{"compound": "MnMoN2", "space_group": "P-6m2", "system": "+2% equibiaxial strain in (11-20), other strain components zero", "method": "PBEsol", "remark": "doubtful", "E_strain [meV/atom]": 16.94}
{"compound": "Ag3Cu3Sn2", "space_group": "R3m", "method": "revPBE", "remark": "doubtful: it includes the strain energy of another functional's geometry", "formation energy from the elements [eV/atom]": 0.15}
{"compound": "SiO2", "space_group": "P6_222", "system": "+3% equibiaxial strain in (10-10), other strain components zero", "method": "Vashishta (force field)", "E_strain [meV/atom]": 7.952, "half-trace of the in-plane stress tensor (compression negative) [GPa]": 2.903}
{"compound": "Cu2ScGaO4", "space_group": "P-3m1", "method": "PBE", "formation energy from the elements [eV/atom]": -1.83}